{"compound": "rhombohedral Co17Gd2", "method": "r2SCAN", "nearest-neighbour Co–Co distance [Å]": 2.28, "Gd–Co nearest-neighbor distance [Å]": 2.96}
{"compound": "AgCuS3Zr", "space_group": "Pnma", "method": "r2SCAN", "Cu–S nearest-neighbor distance [Å]": 2.29, "Ag–S nearest-neighbor distance [Å]": 2.46, "Zr–S nearest-neighbor distance [Å]": 2.51}
{"compound": "La2MgN2", "space_group": "I4/mmm", "method": "r2SCAN", "Mg–N nearest-neighbor distance [Å]": 2.22, "La–N nearest-neighbor distance [Å]": 2.47}
{"compound": "Y4CoGa", "space_group": "C2/c", "method": "r2SCAN", "Y–Co nearest-neighbor distance [Å]": 2.80, "Y–Ga nearest-neighbor distance [Å]": 3.07}
{"compound": "Nb2Te3Se", "space_group": "P-6m2", "method": "r2SCAN+rVV10", "Nb–Se nearest-neighbor distance [Å]": 2.65, "Nb–Te nearest-neighbor distance [Å]": 2.80}
{"compound": "CsGeI6Np", "space_group": "C2", "method": "r2SCAN+U", "Ge–I nearest-neighbor distance [Å]": 3.01, "Np–I nearest-neighbor distance [Å]": 3.13, "Cs–I nearest-neighbor distance [Å]": 3.87}
{"compound": "Cr2Na3S6Y", "space_group": "C2/m", "method": "r2SCAN", "Cr–S nearest-neighbor distance [Å]": 2.47, "Y–S nearest-neighbor distance [Å]": 2.70, "Na–S nearest-neighbor distance [Å]": 2.73}
{"compound": "LaPt2Zn3", "space_group": "P6/mmm", "method": "r2SCAN", "Pt–Zn nearest-neighbor distance [Å]": 2.63, "La–Pt nearest-neighbor distance [Å]": 3.15}
{"compound": "CrLu3Mg2S8", "space_group": "R-3m", "method": "r2SCAN", "Mg–S nearest-neighbor distance [Å]": 2.41, "Cr–S nearest-neighbor distance [Å]": 2.50, "Lu–S nearest-neighbor distance [Å]": 2.63}
{"compound": "La2Ti2O7", "space_group": "Cmc21", "method": "r2SCAN", "Ti–O nearest-neighbor distance [Å]": 1.78, "La–O nearest-neighbor distance [Å]": 2.42}
{"compound": "Ga2Mg2Sr", "space_group": "I4/mmm", "method": "r2SCAN", "nearest-neighbour Ga–Ga distance [Å]": 2.49, "Mg–Ga nearest-neighbor distance [Å]": 2.82, "Sr–Ga nearest-neighbor distance [Å]": 3.45}
{"compound": "AgAsF6", "space_group": "Fm-3m", "method": "r2SCAN", "As–F nearest-neighbor distance [Å]": 1.74, "Ag–F nearest-neighbor distance [Å]": 2.43}